Computed values

| formula | symmetry | theory | ΔHf [eV per atom] |
|---|---|---|---|
| InAlGaAs2Sb | Cm | vdW-DF2 | -0.3 |